{"compound": "C4H4TlI3N2", "space_group": "P-1, No. 2", "method": "SevenNet-0+D3(BJ) (machine-learned potential)", "volume per atom [Å^3/atom]": 19}